First-principles data

NiHg4 (Im-3m) by rev-vdW-DF2 (remark: without LO-TO splitting) → highest phonon wavenumber at q = 0 (without LO–TO splitting) 200 cm⁻¹
NiClI, 2D form, both in-plane lattice constants changed by -1% by SevenNet-0 (machine-learned potential) → E_strain 1.537 meV/atom, mean normal membrane stress (tension positive) -0.630 N/m
Mn2Fe3PtNi4 (P4mm) by LDA → total magnetic moment per atom 1.8 Bohr magnetons per atom
FePt2Ni9 (P4/mmm), -1% uniaxial strain along [001] by PBE → average strain perpendicular to the loading direction 0.380 %
Ag3Cu9Sn4 (Pm), ε_[001] = +1.5%, uniaxial by PBE → unit-cell parameter a 5.746 angstrom, lattice constant b 4.425 angstrom, lattice parameter c 10.05 angstrom, ρ_calc 8.906 g/cm³, average nearest-neighbor distance 2.685 angstrom, minimum distance from Sn to its nearest neighbors 2.701 angstrom
tetragonal WO3 (P4/nmm), +1.6% biaxial strain parallel to (001), zero out-of-plane strain by LDA → min. optical phonon freq. at Γ (imag. as negative) -224.6 cm⁻¹
GeSiO4 (I41md) by PBEsol+U → average electron effective mass 0.32 m_0
B3NPAs (P3m1) by PBEsol (remark: doubtful: the gap is so narrow that the bands may be inverted) → harmonic average of the effective mass of holes over crystal directions 0.281 m_0
SiBiI (P3m1) by rev-vdW-DF2 → average volume per atom 30 Å3/atom
Ir2Cu (I4/mcm) by PET-OMat-S (machine-learned potential) → elastic stiffness coefficient c44 72.36 GPa
ThPt2Si2 (I4/mmm), -2.4% (100) biaxial strain by PBEsol → electronic DOS in a window of about ±0.2 eV centered on the Fermi energy 0.461 states/eV per atom, E_strain 20.30 meV/atom, avg. in-plane stress (+ = tension) -7.981 GPa
CdCoO2 (R-3m) by HSE06 → largest single-site spin moment (m_max) 2.623 Bohr magnetons